Simulation summary

We ran PET-OMAD-S (machine-learned potential) on monoclinic Nb3VAu2 intermetallic in C2/m, No. 12 and found that its vt (polycrystal) is 1.892 km s⁻¹ and its Debye temperature from elastic wave velocities is 250.1 K.
When monoclinic TaW7 intermetallic in C2/m, No. 12 is calculated with r2SCAN, the vt (polycrystal) is 2.792 km s⁻¹ and the Debye temperature from elastic wave velocities is 367.1 K.